{"formula": "K2RhF6 (potassium hexafluororhodate(IV))", "sg": "P-3m1, no. 164", "xc": "r²SCAN", "largest sphere-integrated spin magnetisation [μ_B]": 0.59}
{"formula": "KNaOsBr6", "sg": "P-31c, no. 163", "xc": "r2SCAN+rVV10", "largest sphere-integrated spin magnetisation [μ_B]": 1.27}